Simulation summary

At the r2SCAN with HSE06 band edges level, Mo_Mg in sellaite (magnesium fluoride) (remark: an unsure finite-size correction; such peaks were too low in GaN) shows an emission peak if radiative (electron capture at charge +2) of 5.16 eV.
At the r2SCAN+rVV10 with HSE06 band edges level, interstitial Ru in 3R-MoS2 [R3m] (remark: a lower state may be missing; a charge may not be stable; such peaks were too low in GaN) shows an emission peak if radiative (electron capture at charge +1) of 0.75 eV.
According to r2SCAN+rVV10 with HSE06 band edges, B_S in Ge₄Se₃S [P1̄] (atomically ordered alloy) (remark: such peaks were too low in GaN) has an emission peak if radiative (electron capture at charge -1) of 0.56 eV.
According to r2SCAN with HSE06 band edges, Pdᵢ in tetragonal zirconium oxide (remark: a lower state may be missing; such peaks were too low in GaN) has an emission peak if radiative (hole capture at charge +1) of 1.79 eV.
At the r2SCAN with HSE06 band edges level, interstitial Pt in C [Fd-3m] (remark: a lower state may be missing; not converged with the cell's size; such peaks were too low in GaN) shows an emission peak if radiative (electron capture at charge +1) of 3.12 eV.
At the r2SCAN with HSE06 band edges level, Ag on Si's site in α-Si3N4 [P31c] (on the 6c site with 4 N neighbours at a mean 1.74 Å) (remark: such peaks were too low in GaN) shows an emission peak if radiative (electron capture at charge -1) of 2.92 eV.
At the r2SCAN+rVV10 with HSE06 band edges level, As_Cd in hexagonal cadmium(II) sulfide (remark: such peaks were too low in GaN) shows an emission peak if radiative (hole capture at charge 0) of 0.95 eV.
At the r2SCAN with HSE06 band edges level, Cr_Hf in HZO (HfZrO₄) [P2₁] (atomically ordered alloy) (remark: such peaks were too low in GaN; this method missed its lab check on levels) shows an emission peak if radiative (electron capture at charge 0) of 2.50 eV.